First-principles data

Crystal; Space group; System; Functional; Result
C3NSc5; P63mc; -; MACE-MPA-0 (machine-learned potential); lowest optical-branch frequency at the BZ center (negative for an imaginary mode) 60.95 cm^-1
F5Fr2NbO; I4mm; -; DFT-PBEsol; "lowest optical-branch frequency at the BZ center (negative for an imaginary mode) 16.38 cm^-1; average high-frequency dielectric constant 2.352; long-wavelength refractive index n∞ averaged over polarisation directions 1.534; double refraction (ne − no) 0.035"
ZrSe2Br2; C2/m; -3.6% biaxial strain in the (001) plane; HSE06+D3; lowest optical-branch frequency at the BZ center (negative for an imaginary mode) 61.80 cm^-1
AuIn; P63/mmc; -; HSEsol+SOC; lowest optical-branch frequency at the BZ center (negative for an imaginary mode) 64.54 cm^-1
HgS3Se3Zn5; P3m1; -; DFT-r2SCAN; "lowest optical-branch frequency at the BZ center (negative for an imaginary mode) 23.85 cm^-1; κph(300 K) perpendicular to the c axis 4.234 W/(m K); directionally averaged lattice thermal conductivity at room temperature without isotope scattering 3.332 W/(m K)"
InNbTi2; Fm-3m; -; PET-OMat-S (machine-learned potential); lowest optical-branch frequency at the BZ center (negative for an imaginary mode) 149.7 cm^-1
AuTa4; Fmmm; biaxial ε∥ = -1%, (010) plane; DFT-r2SCAN; lowest optical-branch frequency at the BZ center (negative for an imaginary mode) 25.49 cm^-1
Hf6PtAl2; P-62m; at 6 GPa; DFT-PBEsol; lowest optical-branch frequency at the BZ center (negative for an imaginary mode) 84.52 cm^-1
hcp Ru; P63/mmc; uniaxially strained by -1.5% along [0001]; EAM (force field); lowest optical-branch frequency at the BZ center (negative for an imaginary mode) 152.5 cm^-1
AuGe2Li; P-6m2; -; PET-MAD-S 1.6 (machine-learned potential); lowest optical-branch frequency at the BZ center (negative for an imaginary mode) -46.42 cm^-1
Cu2S3Si; Cmc21; biaxial ε∥ = +0.75%, (010) plane; DFT-PBEsol; "lowest optical-branch frequency at the BZ center (negative for an imaginary mode) 68.77 cm^-1; average high-frequency dielectric constant 9.194; long-wavelength refractive index n∞ averaged over polarisation directions 3.032"
AsBi3Ga4; P-43m; -; HISS; lowest optical-branch frequency at the BZ center (negative for an imaginary mode) 46.64 cm^-1